* orthorhombic CoFe (Cmmm), +1.5% uniaxial strain along [001]: LDA total magnetic moment per atom 2.2 μB per atom [experimental value: unstrained CoFe (Pm-3m): saturation moment per atom = 2.5 μB (0 K)]
* MnRuO3 (R3c): GGA-PBE total magnetic moment per atom 0.6 μB per atom
* hexagonal CrP (P63/mmc), on the lattice of CrAs: r²SCAN total magnetic moment per atom 1.5 μB per atom
* Sb2IrCoO6 (P4mm): rev-vdW-DF2 total magnetic moment per atom 0.2 μB per atom
* monoclinic CoRu3Si4 (Pm): r²SCAN total magnetic moment per atom 0.1 μB per atom
* tetragonal MnNb2O6 (P42/mnm), on the lattice of MgNb2O6: GGA-PBE total magnetic moment per atom 0.6 μB per atom
* trigonal RuCo2Ag (P3m1): revPBE total magnetic moment per atom 0.8 μB per atom
* orthorhombic Ti3Ru2Al3 (Pmm2), +1.6% uniaxial strain along [100], other dimensions held: r²SCAN total magnetic moment per atom 0.2 μB per atom
* HfVS4, atomically thin sheet: r²SCAN+rVV10 total magnetic moment per atom 0.2 μB per atom
* hexagonal AgMn2TlO4 (P63/mmc): r²SCAN total magnetic moment per atom 1.0 μB per atom
* trigonal Co2Ni2CuPd (P3m1), +1% uniaxial strain along [0001]: GGA-PBE total magnetic moment per atom 0.8 μB per atom
* tetragonal MnFeNi6 (P4/mmm): LDA total magnetic moment per atom 1.2 μB per atom
* rhombohedral NaNdS2 (R-3m): GGA-PBE total magnetic moment per atom 0.8 μB per atom
* cubic Cs2MoNaF6 (Fm-3m), -2.4% biaxial strain in the (111) plane: GGA-PBEsol total magnetic moment per atom 0.3 μB per atom
* tetragonal EuIn2Si2 (P4mm), +1.2% uniaxial strain along [001]: GGA-PBEsol total magnetic moment per atom 1.4 μB per atom
* CrInF5 (Immm): LAK total magnetic moment per atom 0.6 μB per atom